At the r2SCAN meta-GGA level, Tl2ZrO3 (P2_1/m) shows a volumetric mass density of 7.62 g/cm³, an E_hull (compound itself excluded from the hull) of 44 meV per atom and an E_coh of 5.22 eV atom⁻¹.
At the r2SCAN+rVV10 level, Ta(110) on a Sr3V2O8(0001) substrate (remark: this method failed a lab check: work of separation) shows a work per unit area to separate the interface into two free surfaces of 1.07 J/m^2.
At the r2SCAN+rVV10 with HSE06 band edges level, ZnTe(110) on BaO2(110), fit 2 shows a valence band discontinuity ΔE_v (positive if higher in the film) of -0.406 eV and a conduction band discontinuity ΔE_c (positive if higher in the film) of -2.23 eV.
According to r2SCAN+rVV10, GaSb(110) on a BaZrO3(110) substrate has a work per unit area to separate the interface into two free surfaces of 1.18 J/m^2, a shortest nearest-neighbour distance across the interface of 1.93 Å and a potential step due to the interface dipole of 1.61 eV.
According to r2SCAN+rVV10 with HSE06 band edges, a vertical WTeSe/MoTe2 heterostructure of monolayers (remark: this method failed a lab check: barrier for holes) has a valence band discontinuity ΔE_v (positive if higher in the bottom layer) of 0.279 eV.
According to r2SCAN+rVV10, La2Pd2O5(110) on a MgF2(101) substrate has a work per unit area to separate the interface into two free surfaces of 1.24 J/m^2, a shortest nearest-neighbour distance across the interface of 2.01 Å and a potential step due to the interface dipole of -1.09 eV.
At the r2SCAN meta-GGA level, Ti3Ni2Zn3 (P4/mmm) shows a G-modulus of 55 GPa and a Young's modulus E of 144 GPa.
At the r2SCAN+rVV10 level, SrTiO3(110) on a Mg2Si(111) substrate shows a work per unit area to separate the interface into two free surfaces of 0.941 J/m^2, a shortest nearest-neighbour distance across the interface of 1.95 Å and a potential step due to the interface dipole of 0.550 eV.
At the r2SCAN+rVV10 with HSE06 band edges level, Pm-3m CoAl(110) on P-4m2 AlGaAs2(100) [zincblende (110)] (remark: this method failed a lab check: a barrier's change between two metals on one substrate) shows an n-type Schottky barrier of 0.674 eV and a p-type Schottky barrier of 1.08 eV.
According to r2SCAN+rVV10, Al2O3(0001) (corundum type) with a RuAl(110) overlayer (remark: this method failed a lab check: a work of adhesion's change between two substrates) has a reversible work per unit area to separate the interface into two free surfaces of 1.38 J/m^2, a min(W_sep, 2γ_metal) of 1.38 J/m^2 and a θ_c of 119 °.
According to r2SCAN+rVV10, Al2O3(01−12) (corundum type) with a Tl(0001) overlayer has an interfacial distance of 2.65 Å.
According to r2SCAN+rVV10, MgSiN2(100) on a CuAlS2(101) substrate has a work per unit area to separate the interface into two free surfaces of 1.38 J/m^2, a shortest nearest-neighbour distance across the interface of 1.85 Å and a potential step due to the interface dipole of -1.29 eV.
At the r2SCAN+rVV10 level, Ba4Ta2O9(0001) on a Ba2TiO4(010) substrate shows a work per unit area to separate the interface into two free surfaces of 1.56 J/m^2, a shortest nearest-neighbour distance across the interface of 2.55 Å and a potential step due to the interface dipole of -0.539 eV.
At the r2SCAN+rVV10 with HSE06 band edges level, Mg3Sb2(0001) on SiC(110) (F-43m) shows a valence band discontinuity ΔE_v (positive if higher in the film) of 1.02 eV and a conduction band discontinuity ΔE_c (positive if higher in the film) of -0.685 eV.
According to r2SCAN+rVV10, Al(110)/single-layer WSi2N4 has an unrelaxed work of separation W_sep of 0.277 J/m^2, an interlayer distance of 3.47 Å, a work function Φ of the contact of 4.05 eV and an E_vac(with sheet) − E_vac(without sheet) of -0.355 eV.
According to r2SCAN+rVV10, Au(111) on a TlInS2(0001) substrate (remark: this method failed a lab check: work of separation) has a work per unit area to separate the interface into two free surfaces of 0.641 J/m^2.